Task: estimate the r2SCAN+rVV10 result for rhombohedral HoB$_{3}$O$_{6}$ in R$\bar{3}$, no. 148.
Answer: energy of formation -2.9 eV per atom

Task: estimate the r2SCAN+rVV10 result for monoclinic PtBiO$_{4}$ in P2/c, no. 13.
Answer: energy of formation -0.9 eV per atom

Q: What does r2SCAN give for cubic In$_{2}$O in Pn$\bar{3}$m, no. 224?
A: The energy of formation is -0.4 eV per atom.

Q: What does r2SCAN+rVV10 give for Na2CdGeS4 in Pc?
A: The energy of formation is -0.9 eV per atom.

Task: estimate the r2SCAN result for pyrochlore Zr$_{2}$Bi$_{2}$O$_{7}$.
Answer: energy of formation -2.5 eV per atom

Q: What does r2SCAN give for hexagonal AgLa$_{3}$O$_{5}$ in P6$_{3}$/mcm, no. 193?
A: The energy of formation is -2.8 eV per atom.

Task: estimate the r2SCAN result for MnV5N3H in Cm.
Answer: energy of formation -0.9 eV per atom

Q: What does r2SCAN give for rhombohedral Ir$_{2}$Ba$_{3}$O$_{9}$ in R$\bar{3}$c, no. 167?
A: The energy of formation is -1.9 eV per atom.

Task: estimate the r2SCAN result for tetragonal AlIn$_{2}$N$_{2}$ in P$\bar{4}$, no. 81.
Answer: energy of formation -0.6 eV per atom

Q: What does r2SCAN give for HfMo2O5 in C2/m?
A: The energy of formation is -2.5 eV per atom.

Task: estimate the r2SCAN+rVV10 result for triclinic NbTa$_{2}$LaN$_{6}$ in P$\bar{1}$, no. 2.
Answer: energy of formation -1.4 eV per atom

Task: estimate the r2SCAN result for FeCoAg2 in P4mm.
Answer: energy of formation -0.1 eV per atom